Computed values

r²SCAN molecular dynamics run on pristine Si(100) in the p(2×2) buckled-dimer reconstruction after an uptake of 13.5 H atoms nm⁻², recoil ejection of SiH3 from the surface, kick along the outward normal to the group SiH3 as a whole, which has 1 Si-Si bond to the surface and whose Si lies 0.90 Å below the highest atom, 1.18 nm² cell at 0 K, one trajectory after a recoil of 3.858 eV finished: greatest force pulling the SiH3 back = 2.11 eV/Å, rise of the SiH3 at the greatest force = 0.68 Å, angle of its flight from the normal (as the SiH3 comes clear) = 19 degrees, kinetic energy of its lateral motion (as the SiH3 comes clear) = 0.03 eV, kinetic energy of its rotation and vibration (as the SiH3 comes clear) = 0.00 eV, kinetic energy of the slab (as the SiH3 comes clear) = 0.20 eV